Simulation summary

crystal	symmetry	functional	volume [Å³/atom]
V5Te8	C2/m	r²SCAN	25.4